r2SCAN+rVV10 predicts that amorphous (Ta$_{2}$O$_{5}$)$_{0.56}$(Nb$_{2}$O$_{5}$)$_{0.44}$ (remark: a learned potential made the glass) has a mass density ρ$_{m}$ of 5.855 g/cm³, a Young's modulus of 78.641 GPa, a mean number of nearest neighbours around a cation of 5.548, an avg. bond length of 1.958 Å and a ΔE$_{f}$ of -2.942 eV per atom.
r2SCAN with HSE06's shift gives amorphous ZnO–SnO$_{2}$–In$_{2}$O$_{3}$ (73.6 mol% ZnO, 22.8 mol% SnO$_{2}$, 3.6 mol% In$_{2}$O$_{3}$) (remark: a learned potential made the glass) a n at 633 nm of 2.091.
r2SCAN+rVV10 predicts that amorphous La$_{0.61}$Al$_{0.39}$O$_{1.186}$N$_{0.209}$ (remark: a learned potential made the glass) has an average Z*(Al) of 2.57 e, an average Z*(La) of 3.99 e, an average Z*(N) of -2.81 e and an average Z*(O) of -2.40 e.
r2SCAN+rVV10 gives amorphous (TiO$_{2}$)$_{0.84}$(PbO)$_{0.08}$(WO$_{3}$)$_{0.08}$ (remark: a learned potential made the glass) a harmonic lattice specific heat C$_{V}$ at 500 K of 0.637 J/g·K and a harmonic lattice specific heat C$_{V}$ at 600 K of 0.661 J/g·K.